Formula, Symmetry, Case, Method, Mean atomic volume [Å3/atom]
Nb2MoAl9, Fmmm, -, DFT-PBEsol, 15.4
tetragonal Ga2AlAsSb2, I-4m2, uniaxial strain ε = -2% along [110], PET-OMat-S (machine-learned potential), 22.2